Simulation summary

Formula; Case; Functional; Remark; Reaction energy for filling the oxygen vacancy with ½Cl2 (charge state 0 → +1, Fermi level at the CBM, negative if favorable) [eV]; Reaction energy for filling the oxygen vacancy with ½Cl2 (charge state +2 → +1, Fermi level at the CBM, negative if favorable) [eV]
chlorine incorporated in place of oxygen in a low-density amorphous InGaZnO4 network (mass density 5.24 g/cm³); where the host O had one 1.82 Å bond to Ga and two bonds to In of 2.15 and 2.19 Å; HSE06 (relaxed in HSE06); "a learned potential made the glass; not checked against measurements; one site in one model"; -2.38; -3.39
Cl on O's site in amorphous Ga-Zn oxide (Ga:Zn = 1:5); at an O site originally bonded to Zn at 1.90 Å, Zn at 1.95 Å, Zn at 1.99 Å, Zn at 2.06 Å; HISS; "a learned potential made the glass; not checked against measurements; one site in one model"; -1.96; -3.35